Calculated properties

CePdIn2 in Cmcm by r2SCAN meta-GGA -> field gradient Vzz (Pd) -4.36 ×10²¹ V/m², field gradient's asymmetry (Pd) 0.88, quadrupole coupling size (Pd) 69.5 MHz, highest NQR line (Pd) 18.8 MHz, field gradient Vzz (In) 7.36 ×10²¹ V/m², field gradient's asymmetry (In) 0.21
Ni2AuTe3 in P-3m1 by r2SCAN meta-GGA -> field gradient Vzz (Au) -5.35 ×10²¹ V/m², field gradient's asymmetry (Au) 0.00, quadrupole coupling size (Au) 70.8 MHz, highest NQR line (Au) 35.4 MHz
Sm2O2Te(103) [I4/mmm]/Y3Al5O12(110) [Ia-3d] by r2SCAN+rVV10 -> work of separation 1.29 J/m², interface dipole 0.29 eV
wurtz-kesterite Li2ZnGeSe4 by r2SCAN meta-GGA -> rms displacement at 298 K (Li, a) 0.157 Å, rms displacement at 298 K (Li, b) 0.157 Å, rms displacement at 298 K (Li, c) 0.155 Å, rms displacement at 298 K (Zn, a) 0.125 Å, rms displacement at 298 K (Zn, b) 0.124 Å, rms displacement at 298 K (Zn, c) 0.128 Å
Cs8Au3Cl4F in R-3m, 197Au Mössbauer spectroscopy by r2SCAN+rVV10 -> quadrupole splitting (Au) -0.19 mm/s, field gradient Vzz (Au) -1.69 ×10²¹ V/m², field gradient's asymmetry (Au) 0.68
ThGa2 in P6/mmm by HSE06 + SOC -> undoped conductivity over relaxation time (a, 300 K) 150 ×10¹⁸ per Ω m s, undoped conductivity over relaxation time (a, 600 K) 150 ×10¹⁸ per Ω m s, undoped conductivity over relaxation time (a, 900 K) 150 ×10¹⁸ per Ω m s, undoped conductivity over relaxation time (c, 300 K) 130 ×10¹⁸ per Ω m s, undoped conductivity over relaxation time (c, 600 K) 120 ×10¹⁸ per Ω m s, undoped conductivity over relaxation time (c, 900 K) 130 ×10¹⁸ per Ω m s
Ba3ScTe5 in P63/mcm by HSE06 + SOC -> undoped Seebeck coefficient with scattering by density of states (600 K) 28 μV/K, undoped Seebeck coefficient with scattering by density of states (900 K) 36 μV/K
double perovskite La2CoFeO6 in P21/c by r2SCAN+U shifted to the HSE06 gap -> refractive index at long wavelengths 2.35, electronic permittivity 5.54, refractive index at 589 nm 2.47, birefringence at long wavelengths 0.030, birefringence at 589 nm 0.035, Abbe number 14
Sm5Ga3 in P4/ncc by r2SCAN meta-GGA -> energy above hull 2 meV/atom
SrCa2PN in P4/mmm by HSE06 + SOC -> undoped Seebeck coefficient (a, 600 K) 65 μV/K, undoped Seebeck coefficient (a, 900 K) 50 μV/K, undoped Seebeck coefficient (c, 600 K) -356 μV/K, undoped Seebeck coefficient (c, 900 K) -300 μV/K
Na2BiAuCl6 in P1 by r2SCAN+rVV10 -> field gradient's asymmetry (Bi) 0.25, field gradient Vzz (Au) -34.8 ×10²¹ V/m², field gradient's asymmetry (Au) 0.24
LaFeIn2 in Cmcm by r2SCAN + SOC -> magnetic anisotropy constant 0.70 MJ/m³, magnetic anisotropy energy 0.42 meV per magnetic atom
Y3IrPd2 in Cmmm by r2SCAN meta-GGA -> field gradient Vzz (Ir) 1.63 ×10²¹ V/m², field gradient's asymmetry (Ir) 0.15, quadrupole coupling size (Ir) 32.1 MHz, highest NQR line (Ir) 16.1 MHz
vanadium antimonate (VSbO4) in I41md by r2SCAN + SOC -> magnetic anisotropy constant 0.013 MJ/m³, magnetic anisotropy energy 0.0052 meV per magnetic atom
GeTe(11-20) [R3m] grown on BaMg2As2(10-11) [P-3m1] by r2SCAN+rVV10 with HSE06 band edges (remark: this method missed its lab check) -> valence offset (film less substrate) 0.53 eV
TaB(010) [Cmcm]/Ta2C(10-10) [P-3m1] by r2SCAN+rVV10 -> work of separation 5.61 J/m², shortest distance across 2.11 Å, contact potential 0.61 eV